Calculated properties

gaseous ZnCp2⁺, doublet, cation of: bis(cyclopentadienyl)zinc; ωB97X-D3(BJ); length of the shortest bond between central Zn and ligand C 2.055 Å; longest Zn(center)–C(ligand) distance 3.397 Å; ∠Cp–Zn–Cp 149 degrees
gaseous ZnEtPh, name: ethyl(phenyl)zinc; ωB97X-D3(BJ); length of the shortest bond between central Zn and ligand C 1.939 Å; longest Zn(center)–C(ligand) distance 1.950 Å; carbon–zinc–carbon angle 180 degrees
gaseous ZnCpEt⁺, doublet, rearranged, cation of: (cyclopentadienyl)(ethyl)zinc; ωB97X-D3(BJ); shortest zinc–carbon distance 1.937 Å